Simulation summary

PtPd$_3$Ni$_2$Si$_3$ [Amm2] by PET-OMat-S (machine-learned potential) (remark: without LO-TO splitting) → highest Γ-point phonon frequency 383 1/cm
CoNi$_2$Si$_6$ [P$\bar{3}$m1] by GGA-PBE → density of states N(E) averaged over approximately E$_F$ ± 0.4 eV 0.209 states/eV per atom
Ag2Se [Cmcm], (100) surface, 9.0 Å film by LAK → IP 5.68 eV
Si$_2$CGe [P3m1], neutral Si monovacancy (V$_{Si}$) (site 1 of 6), 36 atoms/cell by GGA-PBE → maximum host-atom displacement Δr$_{max}$ 0.490 Å